Q: What does r2SCAN+rVV10 give for the band of the Ru-C stretch of CH bonded to two C and Ru (one mode per cell) at the reacting site after the step RuCp2 → C10H9Ru* + H* (RuCp2 dissociates at a C-H bond of a ring) on Ir(111), with a quarter layer of O in fcc hollows (2×2) (1.0 nm² cell) (remark: the product may have lower forms)?
A: The bond length averaged over the stretching bonds is 2.174 Å, the Cartesian interatomic force constant along the bond is 6.5 eV/Å² and the contribution of the assigned motion to the band is 44 %.

Q: What does DFT (PBEsol) give for the band of the antisymmetric C-H stretch of CH3 bonded to Si (6 modes per cell) at the reacting site after the step SiMe3(NMe2) → SiMe3* + NMe2* on W(110) bearing 0.5 ML O at threefold hollow sites in a (2×1) arrangement (cell covering 1.1 square nanometres) (remark: the product may have lower forms)?
A: The bond length averaged over the stretching bonds is 1.103 Å.

Q: What does rev-vdW-DF2 give for the band of the antisymmetric N-H stretch of weakly hydrogen-bonded NH2 bonded to Hf and Si (the higher in wavenumber of 2 such; one mode per cell) at the reacting site before the step N-HfCl(NH2)2* + NH3 → N-Hf(NH2)3* + HCl (earlier: HfCl4 binds at N-H and loses Cl as HCl, then NH3 replaces the grafted group's Cl with NH2, releasing HCl (twice)) on β-Si3N4(0001) with 6.0 NH2 and 6.0 NH per nm² (1.5 nm² cell)?
A: The bond length averaged over the stretching bonds is 1.021 Å.

Task: estimate the DFT (PBEsol) result for the band of the symmetric Si-O stretch of O bonded to two Si (mixed with the Si-C stretch of CH2 bonded to C and Si; skeletal bend at Si bonded to C and three O; one mode per cell) at the reacting site after the step O-H* + Si(nPr)(OMe)3 → O-Si(nPr)(OMe)2* + MeOH on α-cristobalite SiO$_{2}$(101) surface with 4.9 single silanol groups per nm² (cell covering 1.6 square nanometres) (remark: the product may have lower forms).
Answer: bond length averaged over the stretching bonds 1.625 Å

Q: What does rev-vdW-DF2 give for the band of the antisymmetric Hf-O stretch of OH bonded to two Hf (mixed with the antisymmetric Hf-O stretch of O bonded to two Hf and Mo; 2 modes per cell) at the reacting site before the step O-H* + O-MoO2Cl* → (O)2MoO2* + HCl (earlier: MoO2Cl2 binds at O-H and loses Cl as HCl) on hydroxylated (001)-oriented monoclinic HfO$_{2}$ surface with 7.6 × 10¹⁴ bridging OH/cm² (cell covering 1.1 square nanometres)?
A: The bond length averaged over the stretching bonds is 2.091 Å.

Q: What does r2SCAN+rVV10 give for the band of the Ru-F stretch of F bonded to Ru and W (mixed with the skeletal bend at W bonded to five F and O; 2 modes per cell) at the reacting site after the step WF6 → WF5* + F* on Ru(0001) + 1/4 ML O (hcp hollows, 2×2) (cell covering 1.0 square nanometres) (remark: the product may have lower forms)?
A: The bond length averaged over the stretching bonds is 2.221 Å, the Cartesian interatomic force constant along the bond is 2.4 eV/Å² and the contribution of the assigned motion to the band is 56 %.

Task: estimate the r2SCAN+rVV10 result for the band of the Ge-H stretch of GeH2 bonded to Ge and Si (2 modes per cell) at the reacting site after the step Ge2H6(g) → Ge2H5* + H* (at two bonded surface atoms (bare Si and bare Si)) on Si(110) slab with H atoms on the remaining surface sites (cell covering 1.3 square nanometres) (remark: the product may have lower forms).
Answer: bond length averaged over the stretching bonds 1.532 Å and Cartesian interatomic force constant along the bond 15.5 eV/Å²

Task: estimate the rev-vdW-DF2 result for the band of the symmetric Si-C stretch of CH3 bonded to Si (one mode per cell) at the reacting site after the step Ge-H* + SiMe3(NMe2) → Ge-SiMe3* + HNMe2 on Ge(111):H with one H on every atop site (cell covering 1.2 square nanometres) (remark: the product may have lower forms).
Answer: bond length averaged over the stretching bonds 1.881 Å

Task: estimate the r2SCAN+rVV10 result for the band of the W-F stretch of F bonded to W (mixed with the bend of OH bonded to two Zn; the lower in wavenumber of 2 such; 2 modes per cell) at the reacting site after the step O-H* + WF6 → O-WF5* + HF on amorphous InGaZnO$_{4}$ surface model (OH coverage = 6.9 nm⁻²) (cell covering 1.2 square nanometres) (remark: one small patch, and a learned potential made the glass; the product may have lower forms).
Answer: bond length averaged over the stretching bonds 1.903 Å, Cartesian interatomic force constant along the bond 18.6 eV/Å² and contribution of the assigned motion to the band 46 %

Q: What does r2SCAN+rVV10 give for the band of the O-H stretch of OH bonded to Hf and La (one mode per cell) at the reacting site after the step O-HfCl3* + H2O → O-HfCl2(OH)* + HCl (earlier: HfCl4 binds at O-H and loses Cl as HCl) on hydroxylated hexagonal La$_{2}$O$_{3}$(0001) surface with 10.0 OH/nm² (cell covering 1.2 square nanometres) (remark: one of several forms of this termination; the product may have lower forms)?
A: The bond length averaged over the stretching bonds is 0.961 Å and the Cartesian interatomic force constant along the bond is 50.1 eV/Å².

Task: estimate the rev-vdW-DF2 result for the band of the antisymmetric C-H stretch of CH3 bonded to N (3 modes per cell) at the reacting site after the step SiMe3(NMe2) → SiMe3* + NMe2* on Mo(110) bearing 0.5 ML O at threefold hollow sites in a (2×1) arrangement (cell covering 1.1 square nanometres) (remark: the product may have lower forms).
Answer: bond length averaged over the stretching bonds 1.105 Å